Q: What does DFT-HSE06 give for an O interstitial near where Al2SiO5 meets the (0001) face of GaN (5.4 Å into the GaN from interface 2, the N face, (000-1), of GaN against Al2SiO5, bonded to 4 Ga at charge +2, bonded to 3 Ga at charge -2) (remark: one site in one model; includes a wider rearrangement of the stack; the defect moves or rebonds away from this site; this method missed its lab check)?
A: The ε_vert(+1→+2) − E_VBM(GaN) is 0.50 eV, the E_relax after vertical transition (+1 → +2) is 1.00 eV and the ΔQ (+2/+1) is 2.7 amu^½ Å.